With r²SCAN+rVV10, we obtain for a single Rh adatom on Si(100)-(2×1), with one OH and one H on each dimer, and every OH on the same side of the row (including any reaction with the surface) (remark: this method missed its lab check; may include a change of the surface itself; an atom lies within the surface; it reacts with the surface, and a lower structure may well be missing) a binding energy against the free atom (positive if bound) of 4.95 eV. With HSE06, we obtain for interstitial Ar in monoclinic HfO2 (P21/c) (remark: the carriers may be the host's own; a lower state may be missing; this method missed its lab check) a highest stable charge of 2 e and a lowest stable charge of -1 e. With RPBE, we obtain for the H interstitial at the (113) twin boundary of C54-type TiSi2 (1 solute atom per 0.72 nm², axes chosen with a < b < c) (remark: not checked against measurements; the fracture surfaces are metastable) a Rice-Wang change in the work of separation per solute atom (negative if embrittling) (solute left where the cleavage finds it) of -0.46 eV. With PBEsol ΔSCF on r²SCAN+rVV10 geometries, we obtain for a Pt atom (in C8H13Pt; bonded to 7 C, and to 2 Ru of the surface) of the adsorbed product of the step Pt(MeCp)Me3 → Pt(MeCp)Me2* + Me* on (2×2)-O_hcp/Ru(0001) at θ_O = 0.25 (adsorbed at an areal density of 0.99/nm²) (remark: not checked against measurements; the product may have lower forms; less sure for a transition metal in a compound) a core-level Pt 4f7/2 binding-energy shift (relative to Pt bonded to 8 C in gaseous Pt(MeCp)Me3, after adding the adsorbate-free surface's work function) of -0.91 eV. Calculations on Y on In's site in bixbyite In2O3 (Ia-3) (charge +1, spin 1/2, on the In site with 6 O at a mean 2.19 Å, about C2 symmetry, nucleus: O with 4 In at 2.11 to 2.25 Å, 2.9 Å from the atom with the most spin, mean of 2 alike) with HSE06 yield a principal ¹⁷O hyperfine value (smallest in size) of 4.81 MHz, a principal ¹⁷O hyperfine value (middle in size) of 5.05 MHz, a principal ¹⁷O hyperfine value (largest in size) of -9.89 MHz and a core-polarization part of the isotropic ¹⁷O hyperfine coupling of 4.15 MHz. With PBEsol, we obtain for polar orthorhombic (Pca21) HfO2 with Al on 6.25% of the cation sites and compensating vacancies on 1.56% of the O sites, with the dopants filling adjacent cation planes in turn, normal to the polar phase's b axis (stress-free, Hf30Al2O63 cell) (remark: not checked against measurements) a calculated band gap (counting any defect levels) of 3.9 eV. With HSE06-D3(BJ)//r²SCAN+rVV10, we obtain for the reaction Zr* + 4 F* + 2 PMe3(g) → Zr vacancy + ZrF4(PMe3)2(g) at a top Zr atom (originally bonded to already come out onto the surface, 6.4 Å from its site, and has 6 F) on F-covered monoclinic ZrO2(-111), 18.0 F atoms/nm² (with surface reconstruction, 1.33 nm² surface cell) (remark: not checked against measurements; the surface has many rebuilt forms, and lower ones may exist; the surface is metastable, as it has a lower form) an overall reaction energy per atom removed of 0.83 eV. With LAK on r²SCAN geometries, we obtain for an In atom (bonded to 6 O; 3.91 Å from the defect) at an O vacancy holding two H (charge 0; as two H on metals; the missing O was bonded to 2 In and 1 Zn; nearest metals In at 2.1 Å, In at 2.1 Å, Zn at 2.2 Å, In at 3.2 Å and Zn at 3.2 Å) in amorphous In-Ga-Zn oxide (In:Ga:Zn = 5:1:3) (remark: such values missed their lab check, which had only other elements; a learned potential made the glass) a quadrupole coupling C_Q of ¹¹⁵In of -225 MHz. With ωB97X-D3(BJ), we obtain for the insertion reaction RhCl(PF3)2 + SiF2 → Rh(SiClF2)(PF3)2 in the gas phase (remark: the bond is only partly broken in the product) a reaction entropy at 298 K and 1 bar of -175.6 J/(mol K) and a zero-point contribution to the reaction enthalpy of 6.2 kJ/mol. Calculations on an ordered monolayer of the alcohol C8H18O (R-OH → RO* + H*, R = octyl, H* on a surface anion) on pristine α-Al2O3(0001) (molecules packed at 3.41 per nm², 2 to a cell) with optB88-vdW on rev-vdW-DF2 geometries (remark: not checked against measurements; protons moved, so the layer isn't quite the equation's product; a surface atom has sunk, which raises the work function, and another form may be as low) yield a reaction energy per molecule (from the uncoated surface and the gas, negative if favourable) of -2.61 eV. With CCSD(T) with measured sublimation enthalpies, we obtain for the reaction MoO2F2(g) + 2 H2(g) + 2/3 NH3(g) → Mo(s) + 1/3 N2(g) + 2 H2O(g) + 2 HF(g) a reaction enthalpy at 298 K of -0.56 eV. With PBE0-D3(BJ), we obtain for the gas-phase reaction MoBr4 + H2 → MoHBr3 + HBr (remark: not checked against measurements) a reaction enthalpy at 298 K of 110.1 kJ/mol and a reaction entropy at 298 K and 1 bar of 45 J/(mol K). Calculations on the gas-phase reaction SiClBrI2⁻ → SiClBrI + I⁻ with ωB97M-V//ωB97X-D3(BJ) (remark: not checked against measurements) yield a dissociation energy at 0 K of 1.58 eV. Calculations on SiHF adsorption on Si-terminated MnP-type RhSi(011), axes ordered b < a < c with optB88-vdW//rev-vdW-DF2 (remark: the same calculation in rev-vdW-DF2 missed its lab check) yield a formation energy (against HF(g), SiH4(g) and H2(g)) of -2.19 eV. With r²SCAN-D4//ωB97X-D3(BJ), we obtain for gaseous IrMe2⁻ (singlet, anion of: dimethyliridium) (remark: a ground state's spin is unsure) an electronic energy of the triplet relative to the singlet of 0.42 eV. Calculations on near-interfacial V_O in an amorphous Al2O3/InGaZnO4 bilayer, both layers amorphous (1.2 Å into the amorphous Al2O3 from interface 1, total charge +1, reaction: H in the O vacancy → the vacancy + H on a nearby anion) with HSE06 + transition-state theory with a kT/h prefactor (remark: one path at one site in one model; the products have a lower arrangement; not checked against measurements) yield a log10 of the zero-point-corrected reverse rate per second (at 125 °C) of 3.2 and a log10 of the zero-point-corrected reverse rate per second (at 400 °C) of 7.4. With rev-vdW-DF2, we obtain for CH2CHC on Si-terminated TiSi(210) (b < c < a setting) a shortest bond from adsorbate C to surface Si of 1.90 Å, a shortest bond from adsorbate C to surface Ti of 2.08 Å, a longest C-C bond length within the adsorbate of 1.42 Å and a longest C-H bond length within the adsorbate of 1.10 Å. With CCSD(T)//ωB97X-D3(BJ), we obtain for the bimolecular gas-phase abstraction step H + RhH(CO)4 → Rh(CO)4 + H2 (remark: the same calculation in ωB97M-V missed its lab check on activation energies; its basis overbinds saddles with such heavy atoms, so the barrier is probably too low) an activation enthalpy at 298 K (from separated reactants, doublet path) of -1.0 kJ/mol. Calculations on a Ga atom (neighbours O at 1.78, 1.86 and 1.90 Å; H at 1.60 Å; nearest metal Zn at 3.02 Å; 1.6 Å from the defect) at an O vacancy holding one H (charge +1; as H on metal; the missing O was bonded to 2 In and 2 Ga; nearest metals Ga at 1.9 Å, In at 2.2 Å, Ga at 2.6 Å, In at 2.8 Å and In at 3.5 Å) in amorphous phase of InGaZnO4 (270 K/ps quench) with HSE06 ΔSCF on r²SCAN geometries (remark: not checked against measurements; a learned potential made the glass; without the cell's charged background, about 0.2 eV higher per unit of positive charge) yield a core-level Ga 2p binding-energy shift (relative to its element's mean in the defect-free film) of -0.44 eV. With CCSD(T)//ωB97X-D3(BJ), we obtain for gas-phase Mo(C2H4)⁺ production via e⁻ + Mo(C2H4)(CO) → Mo(C2H4)⁺ + CO + 2e⁻ (remark: not checked against measurements; a ground state's spin is unsure) a thermochemical threshold energy at 0 K of 7.55 eV. With r²SCAN, we obtain for an O atom (neighbours Zn at 1.91 Å (which has 3 O), Zn at 1.95 Å (4 O), In at 2.12 Å (6 O); 2.74 Å from the defect) at interstitial H (charge 0; as H on metal; nearest metals Zn at 1.6 Å, Zn at 1.9 Å, In at 2.4 Å, Zn at 3.1 Å and Zn at 3.2 Å) in amorphous In-Zn mixed oxide with a molar In-to-Zn ratio of 1:1 (remark: a learned potential made the glass; the structure isn't a minimum in HSE06; this form is never the stable one in HSE06) a net s spin on the atom (in its PAW sphere) of 0.003 electrons and a net p spin on the atom (in its PAW sphere) of 0.105 electrons. With B2GP-PLYP-D3(BJ)//ωB97X-D3(BJ), we obtain for gas-phase ion-pair production with cation rearrangement (e⁻ + RhI4 → RhI3⁺ + I⁻ + e⁻) (remark: not checked against measurements; a ground state's spin is unsure) a thermochemical threshold energy at 0 K of 7.67 eV. With PBEsol, we obtain for the (-203) TB in β-Ga2O3 (remark: not checked against measurements; may depend on the cell's size) a work of separation of 1.53 J/m². With LAK on r²SCAN geometries, we obtain for a Zn atom (bonded to 4 O; 3.86 Å from the defect) at an O vacancy holding two H (charge +2; as one H on metal and a hydroxyl; the missing O was bonded to 1 In and 3 Zn; nearest metals Zn at 2.0 Å, Zn at 2.0 Å, In at 2.1 Å, Zn at 2.4 Å and Zn at 3.6 Å) in amorphous In-Ga-Zn oxide (In:Ga:Zn = 1:1:2) (remark: such values missed their lab check; a learned potential made the glass) a quadrupole coupling C_Q of ⁶⁷Zn of -21.9 MHz.